Calculated properties

## TlNaCl3 (R3)
r2SCAN+rVV10 shifted to the HSE06 gap results
index of refraction at 589 nm for light polarized perpendicular to the c-axis: 1.96
refractive index at 589 nm for light polarized along c: 1.97

## Ag3Sc3HfTe8 (R-3m)
r2SCAN+rVV10 shifted to the HSE06 gap results
index of refraction at 589 nm for light polarized perpendicular to the c-axis: 4.70
refractive index at 589 nm for light polarized along c: 4.11

## RuSbO4 (P2/c)
r2SCAN shifted to the HSE06 gap results
refractive index n at 29° from [010] (λ = 589 nm): 2.60
n(589 nm) at 32° from the a axis: 2.90
589 nm refractive index for polarization 13° off the c-axis: 3.32

## Rb3NpO4 (P2/c)
r2SCAN shifted to the HSE06 gap results
n(589 nm) at 10° from the a axis: 1.77
RI at 589 nm (along b): 1.86
589 nm refractive index for polarization 29° off the c-axis: 1.90

## CuMgLaP2 (P3m1)
r2SCAN shifted to the HSE06 gap results
index of refraction at 589 nm for light polarized perpendicular to the c-axis: 4.51
refractive index at 589 nm for light polarized along c: 5.18

## MgV3O13P3 (P2_1)
r2SCAN+U shifted to the HSE06 gap results
589 nm refractive index for polarization 29° off the c-axis: 1.78
n(589 nm) at 39° from the a axis: 1.94
RI at 589 nm (along b): 1.97

## Rb2NiPt2Se4 (Fmmm)
r2SCAN+rVV10 shifted to the HSE06 gap results
RI at 589 nm (along a): 2.93
RI at 589 nm (along b): 2.92
refractive index at 589 nm for light polarized along c: 2.80

## Mg3V5O4(BO3)4 (P1)
r2SCAN+U shifted to the HSE06 gap results
refractive index n at 42° from [010] (λ = 589 nm): 1.35
589 nm refractive index for polarization 30° off the c-axis: 1.96
n(589 nm) at 40° from the a axis: 1.98

## K3Sc3TcO8 (R-3m)
r2SCAN shifted to the HSE06 gap results
index of refraction at 589 nm for light polarized perpendicular to the c-axis: 1.97
refractive index at 589 nm for light polarized along c: 1.82

## C10H18BrNO4S (P2_1)
r2SCAN+rVV10 shifted to the HSE06 gap results
589 nm refractive index for polarization 43° off the c-axis: 1.63
n(589 nm) at 29° from the a axis: 1.66
RI at 589 nm (along b): 1.67

## CsBa2CoO4 (Cmcm)
r2SCAN+U shifted to the HSE06 gap results
RI at 589 nm (along a): 1.95
RI at 589 nm (along b): 1.90
refractive index at 589 nm for light polarized along c: 2.03

## CsGeON (Pca2_1)
r2SCAN shifted to the HSE06 gap results
RI at 589 nm (along a): 1.91
RI at 589 nm (along b): 1.90
refractive index at 589 nm for light polarized along c: 1.95